Simulation summary

BaSrMn4O6 (C2/m)
functional: PBEsol
mean distance from the Mn site to its 6 nearest neighbours: 2.288 Å

Rh2MnSe6 (C2/m)
functional: PBEsol
mean distance from the Mn site to its 6 nearest neighbours: 2.406 Å